formula	space group	method	result
orthorhombic TmGaO3	-	r2SCAN meta-GGA	shear modulus of elasticity 98 GPa; Young's modulus 254 GPa
SnP2Se6	R3, #146	HSE06 with spin-orbit coupling where it matters, averaged at 300 K, over all directions	avg. m_h* at the HSE06 level 0.97 m₀